reaction TaF2(NH2)(g) → TaF2(g) + NH2(g)
functional: ωB97M-V//ωB97X-D3(BJ)
remark: not checked against measurements; a ground state's spin is unsure
bond strength (BDE, 0 K): 4.64 eV

gas-phase bond fission of MoF2Cl yielding MoFCl + F
functional: B2GP-PLYP-D3(BJ)//ωB97X-D3(BJ)
remark: not checked against measurements
bond strength (BDE, 0 K): 5.33 eV

reaction Mo(CO)5(OH2)(g) → Mo(CO)4(OH2)(g) + CO(g)
functional: ωB97M-V//ωB97X-D3(BJ)
remark: not checked against measurements
bond strength (BDE, 0 K): 1.35 eV

gas-phase dissociation SnMe3(NEt2) → SnMe3 + NEt2
functional: PBE0-D3(BJ)//ωB97X-D3(BJ)
remark: not checked against measurements
bond strength (BDE, 0 K): 2.54 eV

gas-phase bond fission of NbH2 yielding NbH + H
functional: ωB97M-V//ωB97X-D3(BJ)
remark: not checked against measurements
bond strength (BDE, 0 K): 2.75 eV

the gas-phase dissociation SiF2(NH3) → SiF(NH3) + F
functional: B2GP-PLYP-D3(BJ)//ωB97X-D3(BJ)
remark: not checked against measurements
bond strength (BDE, 0 K): 6.44 eV

gas-phase dissociation AlH2(SiMe3) → AlH2 + SiMe3
functional: CCSD(T)//ωB97X-D3(BJ)
remark: not checked against measurements
bond strength (BDE, 0 K): 2.95 eV

gas-phase dissociation GaMe(NHtBu) → Ga(NHtBu) + CH3
functional: r2SCAN-D4//ωB97X-D3(BJ)
remark: not checked against measurements
bond strength (BDE, 0 K): 1.12 eV

the gas-phase dissociation C3F6 → CF3CFCF + F, parent molecule: hexafluoropropene
functional: ωB97M-V//ωB97X-D3(BJ)
remark: not checked against measurements
bond strength (BDE, 0 K): 5.49 eV

Al(PH3)(g) dissociating to Al(g) and PH3(g)
functional: PBE0-D3(BJ)//ωB97X-D3(BJ)
remark: not checked against measurements
bond strength (BDE, 0 K): 0.45 eV

gas-phase bond fission of SOCl2 yielding SOCl + Cl
functional: ωB97M-V//ωB97X-D3(BJ)
remark: not checked against measurements
bond strength (BDE, 0 K): 2.17 eV

gas-phase bond fission of TaCl5(CO) yielding TaCl4(CO) + Cl
functional: PBE0-D3(BJ)//ωB97X-D3(BJ)
remark: not checked against measurements
bond strength (BDE, 0 K): 3.41 eV